Simulation summary

## CrCo2 (space group P63/mmc)
SevenNet-l3i5 (machine-learned potential) results
modulus of rigidity (Hill average): 50.74 GPa
Young's modulus (Voigt–Reuss–Hill average): 140.5 GPa
elastic stiffness constant C11: 255.2 GPa
elastic stiffness constant C12: 185.4 GPa
elastic stiffness constant C13: 152.8 GPa
elastic stiffness constant C33: 348.9 GPa

## CdVAlO4 (space group Imma)
CHGNet 0.3.0 (machine-learned potential) results
modulus of rigidity (Hill average): 36.32 GPa
Young's modulus (Voigt–Reuss–Hill average): 100.2 GPa
largest normal-mode wavenumber at the simulation cell's Brillouin-zone center: 649.8 1/cm
ν_VRH: 0.380
longitudinal sound velocity vl (polycrystalline): 6.015 km/s
polycrystalline shear wave velocity: 2.646 km/s

## CaMgSn2O6 (space group R3)
PBEsol results
modulus of rigidity (Hill average): 65.21 GPa
Young's modulus (Voigt–Reuss–Hill average): 168.7 GPa
largest normal-mode wavenumber at the simulation cell's Brillouin-zone center: 622.5 1/cm
enthalpy of mixing ΔH_mix from the R-3 end members CaSnO3 and MgSnO3: 12.05 meV atom⁻¹
ν_VRH: 0.293
longitudinal sound velocity vl (polycrystalline): 6.431 km/s

## ScAs3S6 (space group R3m)
PET-OMAD-S+D3(BJ) (machine-learned potential) results
modulus of rigidity (Hill average): 31.43 GPa
Young's modulus (Voigt–Reuss–Hill average): 78.21 GPa
elastic stiffness constant C11: 111.0 GPa
elastic stiffness constant C12: 36.33 GPa
elastic stiffness constant C13: 26.26 GPa
elastic stiffness constant C33: 71.68 GPa

## Ga4Al2As5Sb (space group P3m1)
PBEsol results
modulus of rigidity (Hill average): 36.64 GPa
Young's modulus (Voigt–Reuss–Hill average): 92.51 GPa
elastic stiffness constant C11: 117.2 GPa
elastic stiffness constant C12: 44.11 GPa
elastic stiffness constant C13: 30.17 GPa
elastic stiffness constant C33: 141.2 GPa

## V2Mo (space group Fmmm)
PET-OMat-S (machine-learned potential) results
modulus of rigidity (Hill average): 48.03 GPa
Young's modulus (Voigt–Reuss–Hill average): 133.3 GPa
ν_VRH: 0.388
longitudinal sound velocity vl (polycrystalline): 5.840 km/s
polycrystalline shear wave velocity: 2.498 km/s
elastic-constant Debye temperature TD: 346.9 K

## LuIn3GaN5 (space group R3m)
PBEsol results
modulus of rigidity (Hill average): 49.74 GPa
Young's modulus (Voigt–Reuss–Hill average): 133.3 GPa
elastic stiffness constant C11: 224.3 GPa
elastic stiffness constant C12: 101.4 GPa
elastic stiffness constant C13: 85.76 GPa

## PdCu (space group R-3m)
PET-OMAD-S (machine-learned potential) results
modulus of rigidity (Hill average): 62.89 GPa
Young's modulus (Voigt–Reuss–Hill average): 168.2 GPa
largest normal-mode wavenumber at the simulation cell's Brillouin-zone center: 247.3 1/cm
energy relative to the CsCl-type phase: 19.13 meV atom⁻¹
ν_VRH: 0.337
longitudinal sound velocity vl (polycrystalline): 4.876 km/s

## TaNbMo2 (space group Pm)
PET-OMat-S (machine-learned potential) results
modulus of rigidity (Hill average): 61.05 GPa
Young's modulus (Voigt–Reuss–Hill average): 167.4 GPa
ν_VRH: 0.371
longitudinal sound velocity vl (polycrystalline): 5.101 km/s
polycrystalline shear wave velocity: 2.311 km/s
elastic-constant Debye temperature TD: 302.2 K

## Y2NiN2 (space group I4/mmm)
MACE-MPA-0 (machine-learned potential) results
modulus of rigidity (Hill average): 81.02 GPa
Young's modulus (Voigt–Reuss–Hill average): 205.3 GPa
elastic stiffness constant C11: 278.0 GPa
elastic stiffness constant C12: 87.83 GPa
elastic stiffness constant C13: 76.24 GPa
elastic stiffness constant C33: 284.4 GPa

## Li2In2STe3 (space group C2)
MACE-MPA-0 (machine-learned potential) results
modulus of rigidity (Hill average): 13.28 GPa
Young's modulus (Voigt–Reuss–Hill average): 34.35 GPa
ν_VRH: 0.293
longitudinal sound velocity vl (polycrystalline): 3.192 km/s
polycrystalline shear wave velocity: 1.727 km/s
elastic-constant Debye temperature TD: 183.3 K

## AgAl2O3Br (space group Cm)
PBEsol results
modulus of rigidity (Hill average): 23.14 GPa
Young's modulus (Voigt–Reuss–Hill average): 62.48 GPa
ν_VRH: 0.350
longitudinal sound velocity vl (polycrystalline): 4.659 km/s
polycrystalline shear wave velocity: 2.237 km/s